We ran r2SCAN+rVV10 on WMoTeSe3 [P3m1] and found that its shortest Mo–Se bond length is 2.54 angstrom, its shortest W–Se bond length is 2.54 angstrom and its shortest Mo–Te bond length is 2.69 angstrom.

We ran r²SCAN on Ca₂Ni₃PtP₄ [P4̄m2] and found that its imaginary part of the dielectric constant due to interband transitions at 3 eV is 9.0 and its imaginary part of the dielectric constant due to interband transitions at 5 eV is 7.9.

When MgSnF4 [C2/c] is calculated with r2SCAN shifted to the HSE06 gap, the RI at 589 nm (vibration direction 42° from a) is 1.73, the principal refractive index at 589 nm (axis inclined 22° to c) is 1.76 and the b-axis refractive index at 589 nm is 1.76.

We ran r²SCAN on TiW₈ [I4/mmm] and found that its cell volume per atom is 15.9 Å³/atom.